First-principles data

At the r²SCAN level, a neutral F interstitial defect in KCdBiCl6 [#149] (vs. pure elements, 27 atoms/cell) shows an energy of formation of -0.89 eV. According to r²SCAN, a neutral Sb vacancy in Sn4Sb2TeSe [#42] (vs. pure elements, 32 atoms/cell) has an energy of formation of 0.65 eV. According to r2SCAN+SOC, a neutral Te vacancy in Sc5GaTe4 [#87] (vs. pure elements, 30 atoms/cell) (remark: doubtful: it includes the strain energy of another functional's geometry) has an energy of formation of 3.91 eV. At the r²SCAN level, a neutral Mn vacancy in MnNi2Zn [P4/mmm] (32-atom cell, from the pure elements) shows an energy of formation of 2.41 eV. At the GGA-PBEsol level, neutral Zn on the Mg site in Mg2Cu3Zn [#194] (vs. pure elements, 36 atoms/cell) shows an energy of formation of 0.42 eV. At the HSE level, a neutral Pt vacancy in PtNiPb2O6 [R3] (40-atom cell, from the pure elements) (remark: not the ground state; doubtful: it includes the strain energy of another functional's geometry) shows an energy of formation of 2.35 eV. According to r²SCAN, a neutral Rh vacancy (6-fold site) in Rh5GaS8 [#119] (vs. pure elements, 28 atoms/cell) has an energy of formation of 1.53 eV. According to HSE, a neutral Sc interstitial in Mg2Sc6N [Fm-3m] (36-atom cell, from the pure elements) (remark: doubtful: it includes the strain energy of another functional's geometry) has an energy of formation of 3.50 eV. At the GGA-PBEsol level, a neutral Pd vacancy (next to 3 As, 8 Pd and 2 Pt) in PtPd8As2 [P-1] (33-atom cell, from the pure elements) shows an energy of formation of 1.04 eV. At the HSE level, a neutral As vacancy (site 2 of 7) in In4GaAl2As7 [#160] (vs. pure elements, 42 atoms/cell) (remark: doubtful: it includes the strain energy of another functional's geometry) shows an energy of formation of 3.41 eV. According to GGA-PBEsol, neutral Cs on the Rb site in CsRbAuP [#40] (vs. pure elements, 32 atoms/cell) has an energy of formation of -0.06 eV. At the HSE level, a neutral Br vacancy in CsI2Br [Pnma] (32-atom cell, from the pure elements) (remark: doubtful: it includes the strain energy of another functional's geometry) shows an energy of formation of 1.32 eV.